crystal & space group & case & functional & remark & electron affinity [eV] \\
\hline
Bi1 H1 O6 Se2 & Cc & two-dimensional structure, 2 layers thick & HSEsol+SOC & doubtful & 2.87 \\
La2OSe2 & Cmc21 & (110) surface, 16.1 Å film & hybrid DFT (HSE06) & - & 3.23 \\
Mg1 O4 Ru1 (001) & P2/c & 7.6-Å-thick slab & HSE03 & doubtful & 6.06 \\
Pt1 Se2 & R-3m & two-dimensional structure, 3 layers thick & v2-sregTM & - & 4.67 \\
Li2EuGeS4 & I-42m & (100) surface, 13.0 Å film & DFT (r2SCAN) & - & 4.07 \\
Mo2 Se1 Te3 & P2/m & two-dimensional structure, 2 layers thick & r2SCAN+rVV10 & - & 4.15 \\
F5 K1 Rb4 (001) & I4/m & 11.1-Å-thick slab & DFT-PBEsol & - & 0.69 \\
Re1 S1 Te1 & P-1 & two-dimensional structure, 3 layers thick & HSE06+D3 & - & 3.88 \\
Al1 In1 Se3 & - & V$_{Se}^{0}$ (next to 1 Al) in a sheet, 45-atom supercell & hybrid DFT (HSE06) & doubtful & 4.49 \\
Ba1 Cd2 Cs2 Te4 (010) & C2/m & 7.1-Å-thick slab & hybrid DFT (HSE06) & - & 2.63 \\
Mg2 Mn1 S6 Sc2 (110) & C2/m & 5.2-Å-thick slab & DFT (r2SCAN) & - & 3.88 \\
Ga1 In3 P1 Sb3 (11-20) & R3m & 4.4-Å-thick slab & HISS & - & 3.56 \\
Mg2SSe & I-42d & (110) surface, 10.2 Å film & hybrid DFT (HSE06) & - & 2.92 \\
Ag2 Be1 Se4 Sn1 (100) & I-4 & 5.9-Å-thick slab & hybrid DFT (HSE06) & - & 5.25 \\
Ga1 Se2 Tl1 (100) & I4/mcm & 8.0-Å-thick slab & DFT-PBEsol & - & 4.92 \\
HfS2Br2 & C2/m & sheet, 2 layers & DFT (LDA) & - & 4.62 \\